With r²SCAN+rVV10, we obtain for Cu(001) on Al-ended Ti2AlN(0001) (211 MAX structure) a work of separation of 3.53 J m-2, a Wad (capped at 2γ_metal) of 3.53 J m-2, a wetting angle θ of 41 degrees and an interfacial distance of 1.95 Å.
Calculations on orthorhombic Sb2S3(100) on B3 BeTe(110) with r²SCAN+rVV10 yield a work of separation of 0.30 J m-2, a shortest nearest-neighbor distance across the interface of 2.16 Å and a potential step due to the interface dipole of -0.99 eV.
Calculations on hexagonal TaB2(10-12) on K2NiF4-type Ba2ZrS4(001) with r²SCAN+rVV10 (remark: this method failed a lab check: work of separation) yield a work of separation of 1.60 J m-2.
Calculations on Pnma FeB(210) on Fm-3m LiF(100) with r²SCAN+rVV10 (remark: this method failed a lab check: work of separation) yield a work of separation of 0.41 J m-2.
Calculations on R-3m NaErS2(10-14) on P-4m2 HgCdTe2(100) [zincblende (110)] with r²SCAN+rVV10 yield a work of separation of 0.29 J m-2, a shortest nearest-neighbor distance across the interface of 2.67 Å and a potential step due to the interface dipole of -0.25 eV.
With r²SCAN+rVV10, we obtain for cubic CoSi2(111) on stannite-type Cu2CdSnTe4(001) (remark: this method failed a lab check: work of separation) a work of separation of 0.89 J m-2.
Calculations on tetragonal Sn(100) on α-SrTa2O6(100) with r²SCAN+rVV10 (remark: this method failed a lab check: work of separation) yield a work of separation of 0.57 J m-2.
Calculations on Cu3Au(111) on Ta2C(01−12) (anti-CdI2 structure) with r²SCAN+rVV10 yield a work of separation of 3.60 J m-2, a Wad (capped at 2γ_metal) of 3.26 J m-2, a wetting angle θ of 0 degrees and an interfacial distance of 1.79 Å.
Calculations on MoN(10−11) with a Rh(111) overlayer with r²SCAN+rVV10 yield a work of separation of 3.86 J m-2, a Wad (capped at 2γ_metal) of 3.86 J m-2, a wetting angle θ of 63 degrees and an interfacial distance of 1.91 Å.
With r²SCAN+rVV10, we obtain for cubic TiW(111) [bcc (111)] on InSe(0001) (P63/mmc) (remark: this method failed a lab check: work of separation) a work of separation of 2.63 J m-2.
Calculations on L12 Ni3Si(110) on orthorhombic Al2TiO5(010) with r²SCAN+rVV10 (remark: this method failed a lab check: work of separation) yield a work of separation of 1.59 J m-2.
With r²SCAN+rVV10, we obtain for body-centered tetragonal Pa(110) on orthorhombic SrN6(001) (remark: this method failed a lab check: work of separation) a work of separation of 3.58 J m-2.
Calculations on TiSi(110) with an Ag(001) overlayer with r²SCAN+rVV10 yield a work of separation of 2.00 J m-2, a Wad (capped at 2γ_metal) of 2.00 J m-2, a wetting angle θ of 57 degrees and an interfacial distance of 1.84 Å.
With r²SCAN+rVV10, we obtain for Fm-3m Ir(111) on P63mc CdS(10-10) (remark: this method failed a lab check: work of separation) a work of separation of 1.61 J m-2.
With r²SCAN+rVV10, we obtain for cubic Ti2C(111) on cubic LaPd3(111) a work of separation of 3.81 J m-2, a shortest nearest-neighbor distance across the interface of 2.71 Å and a contact potential difference Φ(Ti2C) − Φ(LaPd3) of 1.08 eV.
Calculations on cubic ZrN(100) on orthorhombic ScAlN2(010) [wurtzite (10-10)] with r²SCAN+rVV10 (remark: this method failed a lab check: work of separation) yield a work of separation of 1.65 J m-2.
Calculations on WC-terminated W2C(110) with an AgMg(110) overlayer with r²SCAN+rVV10 yield a work of separation of 2.43 J m-2, a Wad (capped at 2γ_metal) of 2.18 J m-2, a wetting angle θ of 0 degrees and an interfacial distance of 1.84 Å.
Calculations on cubic BaSnO3(110) on orthorhombic LaLuO3(100) with r²SCAN+rVV10 yield a work of separation of 3.01 J m-2, a shortest nearest-neighbor distance across the interface of 2.06 Å and a potential step due to the interface dipole of 0.69 eV.
With r²SCAN+rVV10, we obtain for tetragonal ZrSiS(001) on cubic PbS(110) (remark: this method failed a lab check: work of separation) a work of separation of 0.35 J m-2.
With r²SCAN+rVV10, we obtain for Ni(111) on AlN(10−10) (wurtzite structure) (remark: this method failed its lab check) a work of separation of 2.53 J m-2, a Wad (capped at 2γ_metal) of 2.53 J m-2 and a wetting angle θ of 89 degrees.
With r²SCAN+rVV10, we obtain for cubic SrZrO3(100) on L-Mg2NF(001) a work of separation of 2.53 J m-2, a shortest nearest-neighbor distance across the interface of 2.05 Å and a potential step due to the interface dipole of 0.06 eV.
With r²SCAN+rVV10, we obtain for cubic Laves phase NdMg2(111) on hexagonal C(0001) a work of separation of 0.92 J m-2, a shortest nearest-neighbor distance across the interface of 2.58 Å and a contact potential difference Φ(NdMg2) − Φ(C) of -1.01 eV.
With r²SCAN+rVV10, we obtain for TiSi2(001) (Fddd) on rhombohedral Bi2Se3(0001) (remark: this method failed a lab check: work of separation) a work of separation of 0.77 J m-2.
With r²SCAN+rVV10, we obtain for hexagonal GaN(11-20) on cubic GaP(100) a work of separation of 1.76 J m-2, a shortest nearest-neighbor distance across the interface of 1.93 Å and a potential step due to the interface dipole of 0.50 eV.